{"formula": "Ge2ZrSiO6", "sg": "#123", "xc": "DFT (LDA)", "ρ_calc [g/cc]": 5.253, "⟨dNN⟩ [angstrom]": 1.983, "cell length a [angstrom]": 3.920, "unit-cell parameter c [angstrom]": 7.418, "average Si-site bond length (6 nearest neighbors) [angstrom]": 1.854}
{"formula": "MnTe", "sg": "P63/mmc", "case": "-1% biaxial strain in the (0001) plane", "xc": "DFT (PBEsol)", "remark": "doubtful", "D(E) averaged from about 0.2 eV below to about 0.2 eV above EF [states/eV per atom]": 0.409}